First-principles data

DFT-r2SCAN gives interstitial O in amorphous In-Ga-Zn oxide (In:Ga:Zn = 1:3:6) (charge -1, with O bonded to Zn at 1.91 Å, Zn at 1.95 Å, Zn at 1.95 Å) (remark: a learned potential made the glass) a Bader charge q_Bader of that O of -1.05 e.